First-principles data

When C7H5BF2O3 (P21/c) is calculated with r²SCAN+rVV10, the E_f is -0.71 eV atom⁻¹.
When InAuSe2 (P42/m) is calculated with r²SCAN+rVV10, the E_f is -0.38 eV atom⁻¹.
When Zn3Fe4 (I4/mmm) is calculated with r2SCAN, the E_f is 0.04 eV atom⁻¹.
When PdCa3Sr (Pm-3m) is calculated with r2SCAN, the E_f is -0.31 eV atom⁻¹.
When BiTlRb2F6 (P21/c) is calculated with r2SCAN, the E_f is -2.60 eV atom⁻¹.
We ran r²SCAN+rVV10 on C14H18Br2I2N2 (P-1) and found that its E_f is -0.10 eV atom⁻¹.
When In6RhGe2 (P-62m) is calculated with r2SCAN, the E_f is -0.07 eV atom⁻¹.
When Zn2Pd5Mg (I4/mmm) is calculated with r2SCAN, the E_f is -0.58 eV atom⁻¹.
When ZrTlRbTe3 (P21/m) is calculated with r²SCAN+rVV10, the E_f is -0.97 eV atom⁻¹.
We ran r²SCAN+U+rVV10 on CsNaCoBr4 (P21/m) and found that its E_f is -1.39 eV atom⁻¹.
When Sn3Sc2 (Fdd2) is calculated with r2SCAN, the E_f is -0.48 eV atom⁻¹.
When FrGaSeS (P-1) is calculated with r²SCAN+rVV10, the E_f is -1.18 eV atom⁻¹.
We ran r2SCAN on Ni6CoMo2 (C2/m) and found that its E_f is 0.05 eV atom⁻¹.
We ran r²SCAN+rVV10 on LaRbSe4 (P4/nbm) and found that its E_f is -1.42 eV atom⁻¹.
When Y4CoIn3 (P4/mmm) is calculated with r2SCAN, the E_f is -0.51 eV atom⁻¹.
We ran r²SCAN+rVV10 on ScSrSb (P4/nmm) and found that its E_f is -0.96 eV atom⁻¹.
When ordered MgIn0.25Ga3.75 (P4/mmm) is calculated with r2SCAN, the E_f is 0.00 eV atom⁻¹.
We ran r²SCAN+U on PuCa3Cs4Cl12 (Im-3m) and found that its E_f is -2.52 eV atom⁻¹.
We ran r2SCAN on CuBiLi4O6 (C2) and found that its E_f is -1.53 eV atom⁻¹.
We ran r²SCAN+rVV10 on C6H10N2O2 (P-1) and found that its E_f is -0.36 eV atom⁻¹.
We ran r²SCAN+rVV10 on C22H12N6NiS4 (P-1) and found that its E_f is 0.10 eV atom⁻¹.
We ran r²SCAN+U on GaVO3 (P21/m) and found that its E_f is -2.24 eV atom⁻¹.
When SrNiUS4 (P21/m) is calculated with r2SCAN, the E_f is -1.56 eV atom⁻¹.
When PdAg2Cs3Cl9 (P-3m1) is calculated with r²SCAN+rVV10, the E_f is -1.45 eV atom⁻¹.
When PuAcCaO6 (P-31c) is calculated with r2SCAN, the E_f is -3.03 eV atom⁻¹.
When Ti3Ta3Sb2 (R32) is calculated with r2SCAN, the E_f is -0.29 eV atom⁻¹.
When Zr7K2Cl18 (P-1) is calculated with r²SCAN+rVV10, the E_f is -2.10 eV atom⁻¹.
We ran r2SCAN on Cu3OF5 (P-1) and found that its E_f is -1.55 eV atom⁻¹.
We ran r2SCAN on Rh8ScCa3 (R3m) and found that its E_f is -0.51 eV atom⁻¹.
We ran r2SCAN on InCo5Ti4 (P4/mmm) and found that its E_f is -0.34 eV atom⁻¹.
When Sr2GaGe6 (C2/m) is calculated with r2SCAN, the E_f is -0.35 eV atom⁻¹.
We ran r²SCAN+rVV10 on InErRb2I6 (R-3) and found that its E_f is -1.41 eV atom⁻¹.